DFT results

At the PBE level, Ge replacing P in cubic tin monophosphide (substituted fraction x = 1/16) shows a D(E) averaged from about 0.4 eV below to about 0.4 eV above EF of 0.331 states/eV per atom. At the AM05 level, CoPt2NiAl4 (Amm2) (under +1.5% of biaxial strain in the (001) plane (on the ordered crystal's own axes)) shows a D(E) averaged from about 0.4 eV below to about 0.4 eV above EF of 0.489 states/eV per atom. According to r²SCAN+rVV10, Ge substituting for In in Ag6InSn (Pmm2) (1 in 4) has a D(E) averaged from about 0.4 eV below to about 0.4 eV above EF of 0.278 states/eV per atom. At the PBEsol level, Zn substituting for Al (site 2 of 3) in D023 ZrAl3 (I4/mmm) (8.33% Zn) shows a D(E) averaged from about 0.4 eV below to about 0.4 eV above EF of 0.276 states/eV per atom. According to r2SCAN, tetragonal Ag3In2Sn (P4/mmm) has a D(E) averaged from about 0.4 eV below to about 0.4 eV above EF of 0.346 states/eV per atom. At the r2SCAN level, a neutral Nb vacancy in Ta3Nb2C5 (R-3m) (40-atom cell) shows a D(E) averaged from about 0.4 eV below to about 0.4 eV above EF of 0.288 states/eV per atom. According to r2SCAN, As replacing S in trigonal Cd3S2Se (P-3m1) (substituted fraction x = 1/8) (remark: doubtful: the average over energy may be far from the value at the Fermi level itself, and can even change the other way) has a D(E) averaged from about 0.4 eV below to about 0.4 eV above EF of 0.250 states/eV per atom. According to revTPSS, Ni replacing Pt in rhombohedral Ru2Pt (R32) (12.5% Ni substitution) has a D(E) averaged from about 0.4 eV below to about 0.4 eV above EF of 1.125 states/eV per atom.